First-principles data

formula; symmetry; theory; result
Cs₂KAt₃; No. 164; r²SCAN+rVV10; "m* of holes parallel to the (001) plane 2.7 mₑ; m*h,∥c 3.1 mₑ"
Rb2CuBr2Cl2; Cmce; r²SCAN+rVV10; "mh* along b 0.85 mₑ; m*h,∥c 0.86 mₑ"
Li₃PaI₂Cl₆; No. 12; r²SCAN+rVV10; "mh* (2° from a) 2.8 mₑ; mh* along b 13 mₑ; hole effective mass at 2° from the normal to the ab plane 37 mₑ"
C₃₀H₂₈N₄; No. 2; r²SCAN+rVV10; "hole mass mh at 18 degrees from [11̄1] 3.4 mₑ; mh* (13° from a) 5.6 mₑ; hole mass mh at 28 degrees from [011] 14 mₑ"
MgZnNiF₆; No. 163; r²SCAN+U; "m* of holes parallel to the (001) plane 9.6 mₑ; m*h,∥c 5.8 mₑ"
PtAuTeO6; C2/c; DFT (r2SCAN); "mh* (26° from a) 1.7 mₑ; effective mass of holes in the [101] direction 2.9 mₑ; mh* along b 6.3 mₑ"
Na₂Ni₂PtO₆; No. 12; r²SCAN+U; "mh* (15° from a) 3.1 mₑ; mh* along b 6.7 mₑ; hole effective mass at 15° from the normal to the ab plane 8.0 mₑ"
CeCdBr₆; No. 12; r²SCAN+rVV10; "hole mass mh at 7 degrees from [101̄] 1.8 mₑ; hole mass mh at 7 degrees from [101] 3.0 mₑ; mh* along b 3.2 mₑ"